Crystal & Symmetry & Method & Modulus of rigidity (G) [GPa] & Young's modulus [GPa] & ν & Crystal density [g/cm3] & Bulk modulus −V(∂P/∂V) [GPa] & Universal anisotropy index (5G_V/G$_{R}$ + K$_{V}$/K$_{R}$ − 6) \\
\hline
monoclinic Bi$_{2}$PdAuO$_{6}$ & P2$_{1}$/c & r2SCAN & 16.9 & 47.7 & 0.41 & 9.47 & 81.2 & 11 \\
tetragonal SrAu$_{4}$Zn$_{2}$ & I4/mmm & r2SCAN & 20.6 & 57.6 & 0.40 & 12.5 & 97.2 & 1.5 \\
tetragonal ordered Zr$_{0.5}$Ti$_{0.5}$N & P4/mmm & r2SCAN & 172 & 427 & 0.24 & 6.35 & 272 & 0.23 \\
tetragonal PrMg$_{12}$ & I4/mmm & r2SCAN & 31.5 & 75.1 & 0.19 & 2.31 & 40.6 & 0.16 \\
LiTiSi2O6 & C2/c & r²SCAN+U & 64.6 & 165 & 0.28 & 3.21 & 120 & 0.52 \\
tetragonal Y$_{2}$MnFeSi$_{2}$ & P$\bar{4}$m2 & r2SCAN & 58.3 & 143 & 0.23 & 5.10 & 87.1 & 0.48 \\
triclinic AgPd(CO$_{3}$)$_{2}$ & P$\bar{1}$ & r2SCAN & 26.7 & 72.4 & 0.36 & 4.93 & 74.5 & 1.7 \\
tetragonal Pt$_{12}$ZnSn$_{3}$ & P4/mmm & r2SCAN & 73.9 & 200 & 0.35 & 18 & 225 & 0.08 \\
tetragonal Ba$_{2}$TaVO$_{6}$ & I4/mmm & r²SCAN+U & 103 & 257 & 0.24 & 7.52 & 167 & 0.05 \\
Na$_{4}$Ga$_{3}$Si$_{3}$O$_{12}$Br sodalite & - & r2SCAN & 24.8 & 65.5 & 0.32 & 2.99 & 60.5 & 0.27 \\
tetragonal Ba$_{2}$TeF$_{2}$ & I4/mmm & r²SCAN+rVV10 & 22.5 & 57.8 & 0.28 & 5.54 & 44.5 & 0.25 \\
tetragonal PrPdSb$_{2}$ & P4/nmm & r²SCAN+rVV10 & 33.5 & 87.3 & 0.30 & 8.19 & 74.4 & 0.04 \\
ScPtZn3 & Pm-3m & r2SCAN & 53.4 & 139 & 0.31 & 9.04 & 120 & 2.3 \\
tetragonal Mg$_{4}$SnSb & P4/mmm & r2SCAN & 5.1 & 14.6 & 0.44 & 3.57 & 41.2 & 2.9 \\
hexagonal La$_{3}$TiSb$_{5}$ & P6$_{3}$/mcm & r²SCAN+rVV10 & 37.1 & 93.6 & 0.26 & 7.16 & 65.2 & 0.05 \\
rhombohedral Lu$_{2}$Zn$_{17}$ & R$\bar{3}$m & r2SCAN & 61.6 & 153 & 0.24 & 8.43 & 98.0 & 0.03 \\